Simulation summary

[DFT (r2SCAN)] Ta2Se3 [P21/m], (010) surface, 8.4 Å film: average nearest-neighbor distance = 2.519 Å, vertical distance between the film's topmost and bottommost nuclei = 7.928 Å, shortest interatomic distance = 2.436 Å